[PW91] N2NbTa (Pmm2, No. 25), -1% biaxial strain in the (010) plane ({11-20} of the parent hexagonal lattice): density of states N(E) averaged over approximately E_F ± 0.4 eV = 0.094 states/eV per atom
[DFT-PBEsol] PdPtSTe (Pmm2, No. 25), Bi_{Pt}, x_Bi = 12.5%: density of states N(E) averaged over approximately E_F ± 0.4 eV = 0.239 states/eV per atom
[DFT-PBEsol] CdSe2Sn (P4/mmm, No. 123), Al_{Cd}, on 1 of 8 sublattice sites: density of states N(E) averaged over approximately E_F ± 0.4 eV = 0.193 states/eV per atom
[DFT (LDA)] C5GeSi5Sn (P3m1, No. 156): density of states N(E) averaged over approximately E_F ± 0.4 eV = 0.124 states/eV per atom
[DFT (LDA)] Cu4N4Sn (P-43m, No. 215): density of states N(E) averaged over approximately E_F ± 0.4 eV = 0.700 states/eV per atom
[DFT-PBEsol] LaZn5 (P6/mmm, No. 191): density of states N(E) averaged over approximately E_F ± 0.4 eV = 0.395 states/eV per atom
[DFT (r2SCAN)] CsHg2 (Fd-3m, No. 227), Ba_{Cs}, on 1 of 8 sublattice sites (remark: doubtful): density of states N(E) averaged over approximately E_F ± 0.4 eV = 0.716 states/eV per atom
[DFT (LDA)] Hf4C2N (F222): density of states N(E) averaged over approximately E_F ± 0.4 eV = 0.400 states/eV per atom
[DFT (r2SCAN)] Ge2HfSi2Zr (F222, No. 22): density of states N(E) averaged over approximately E_F ± 0.4 eV = 0.297 states/eV per atom
[DFT-PBE] NW (P63mc, No. 186), (10-10) surface plane, t_film = 10.1 Å: density of states N(E) averaged over approximately E_F ± 0.4 eV = 0.619 states/eV per atom
[vdW-DF2] GeSiW (I4mm, No. 107), V_{Ge} (q = 0), 27-atom host supercell: density of states N(E) averaged over approximately E_F ± 0.4 eV = 0.351 states/eV per atom
[revTPSS] GeNiPt3Si3 (Pm, No. 6): density of states N(E) averaged over approximately E_F ± 0.4 eV = 0.297 states/eV per atom
[DFT (LDA)] ZrTiN2 (P4/mmm), O substituting for N (next to 4 Ti and 2 Zr), 6.25% O: density of states N(E) averaged over approximately E_F ± 0.4 eV = 0.402 states/eV per atom
[r2SCAN+rVV10] AgCuNi (Cmcm, No. 63) (remark: doubtful): density of states N(E) averaged over approximately E_F ± 0.4 eV = 0.704 states/eV per atom
[DFT-PBEsol] AsLaRh (I41md, No. 109), Si_{As}, x_Si = 10%: density of states N(E) averaged over approximately E_F ± 0.4 eV = 0.592 states/eV per atom
[DFT-PBE] MnP-type GeNi, (0 1 0) surface plane, t_film = 5.2 Å: density of states N(E) averaged over approximately E_F ± 0.4 eV = 0.571 states/eV per atom